compound & symmetry & theory & remark & result \\
\hline
Ti₄GaC₂Sb & P6̄m2, no. 187 & r²SCAN & - & imaginary part of the interband dielectric function at 0.5 eV 79; imaginary part of the interband dielectric function at 0.75 eV 49; imaginary part of the interband dielectric function at 1 eV 34; imaginary part of the interband dielectric function at 1.25 eV 28; imaginary part of the interband dielectric function at 1.5 eV 26; imaginary part of the interband dielectric function at 2 eV 17 \\
Sc₆NiP₂ & P6̄2m, no. 189 & r²SCAN & - & shear modulus G 54.9 GPa; elastic modulus 137 GPa; lateral contraction ratio ν 0.25; density ρ 3.82 g/cm3; bulk modulus 91.6 GPa; universal elastic anisotropy (A_U) 0.21 \\
Y₂Zr₂O₅S₂ & I4/mmm, no. 139 & r²SCAN & - & minimum Zr–O interatomic distance 1.96 Å; minimum Y–O interatomic distance 2.49 Å; minimum Y–S interatomic distance 2.85 Å \\
TiSbS4 & C2/m & r²SCAN+rVV10 & - & product of resistivity and electron mean free path along the least favourable axis 130 ×10⁻¹⁶ Ω m² \\
HgCd3Se4 & Pmn21 & r²SCAN+rVV10 shifted to the HSE06 gap & - & long-wavelength index of refraction 2.63; clamped-ion dielectric permittivity ε(∞) 6.90; refractive index n (λ = 589 nm) 2.73; long-wavelength birefringence 0.005; birefringence at 589 nm 0.023; direct optical absorption onset E_onset at 1 μm⁻¹ 1.18 eV \\
Sc₃NiIn₅ & P6̄2m, no. 189 & r²SCAN & - & formation energy -0.46 eV per atom \\
L21 Co₂TiGa & - & r²SCAN & - & largest local spin moment inside an integration sphere 1.17 μ_B \\
CuNb₃Se₆ & P6₃/mcm, no. 193 & r²SCAN & - & reflectivity for light of wavelength 450 nm 41 %; reflectivity for light of wavelength 550 nm 43 %; reflectivity for light of wavelength 633 nm 39 %; reflectivity for light of wavelength 650 nm 39 % \\
manganese(II) phosphate fluoride & C2/c, no. 15 & r²SCAN+U & - & second-order elastic constant C44 45.9 GPa; second-order elastic constant C55 45.7 GPa; second-order elastic constant C66 35.1 GPa; second-order elastic constant C15 -7.6 GPa; second-order elastic constant C25 -9.1 GPa; second-order elastic constant C35 8.5 GPa \\
GdNiGeSi & Cmcm & r²SCAN & - & product of resistivity and electron mean free path along the least favourable axis 41.7 ×10⁻¹⁶ Ω m² \\
Hf4SnC2Bi & P-6m2 & r²SCAN & - & formation energy -0.74 eV per atom \\
Co₂Pd₈Pt & C2/m, no. 12 & r²SCAN & - & magnetic moment 0.64 Bohr magnetons per atom \\
Ba₈AuZn₂ & C2/m, no. 12 & r²SCAN & elastically unstable & density ρ 4.20 g/cm3 \\
Ra3Cu2H8 & R-3m & r²SCAN with spin–orbit coupling & - & SOC-induced valence-band spin splitting 0.00 meV; linear spin-splitting coefficient for holes 0.00 eV Å; magnitude of the conduction-band spin splitting 0.00 meV; spin-splitting coefficient α for conduction electrons 0.00 eV Å \\
Nb₃PdCu & I4mm, no. 107 & r²SCAN & - & imaginary part of the interband dielectric function at 0.5 eV 72; imaginary part of the interband dielectric function at 0.75 eV 57; imaginary part of the interband dielectric function at 1 eV 40; imaginary part of the interband dielectric function at 1.25 eV 32; imaginary part of the interband dielectric function at 1.5 eV 29; imaginary part of the interband dielectric function at 2 eV 29 \\
Fe₂Pd₈In & C2/m, no. 12 & r²SCAN & - & magnetization 0.59 T; spin polarization at E_F -44 % \\
MoCrGaC & P6₃mc, no. 186 & r²SCAN & - & volume 12.7 A^3/atom \\
C₈H₃₆N₄O₁₆P₄ & P1̄, no. 2 & HSE & - & calculated band-gap energy 7.28 eV \\
SrLa₂Au₆ & P6/mmm, no. 191 & r²SCAN & - & g(E_F) 0.60 per eV per atom \\
La₂RhIn & Cmcm, no. 63 & r²SCAN & - & La 5d contribution to N(E_F) in states per eV per La atom 0.72; La 4f contribution to N(E_F) in states per eV per La atom 0.075; Rh 4d contribution to N(E_F) in states per eV per Rh atom 0.18; In 5s contribution to N(E_F) in states per eV per In atom 0.026; In 5p contribution to N(E_F) in states per eV per In atom 0.67 \\
DyPdGa & Pnma, no. 62 & r²SCAN & - & shear modulus G 26.4 GPa; elastic modulus 73.0 GPa; lateral contraction ratio ν 0.38; density ρ 9.67 g/cm3; bulk modulus 104 GPa; universal elastic anisotropy (A_U) 1.5 \\
C₂H₈CaO₆P₂ & C2/c, no. 15 & r²SCAN+rVV10 & - & average Ca Bader charge 1.68 e; average H Bader charge 0.21 e; average C Bader charge -0.75 e; average P Bader charge 3.68 e; average O Bader charge -1.54 e \\
Li₂BaCoO₄ & I4̄2m, no. 121 & r²SCAN+U & - & conduction-band density-of-states effective mass 2.5 mₑ; effective density of states at the conduction band edge at 300 K 1e+20 cm^-3; energy offset of the next same-spin conduction band 0.03 eV; energy of the opposite-spin conduction band minimum above the CBM 3.03 eV; effective mass (holes) 3.0 mₑ; hole DOS effective mass 5.5 mₑ \\
Hf₄MnNiP₂ & Pm, no. 6 & r²SCAN & - & average Hf Bader charge 1.45 e; average Mn Bader charge -0.99 e; average Ni Bader charge -1.37 e; average P Bader charge -1.72 e \\